{"compound": "rhombohedral Ga5N2P3", "space_group": "R3m", "method": "PET-MAD-S 1.6 (machine-learned potential)", "bulk modulus [GPa]": 108}
{"compound": "hexagonal Zr3Si5 (zirconium silicide)", "space_group": "P-62m", "method": "MACE-MPA-0 (machine-learned potential)", "bulk modulus [GPa]": 147}
{"compound": "tetragonal RuRh4Al5 intermetallic", "space_group": "P4/mmm", "method": "PBEsol", "bulk modulus [GPa]": 214}
{"compound": "YAuGa", "space_group": "P63/mmc", "method": "PBEsol", "bulk modulus [GPa]": 99}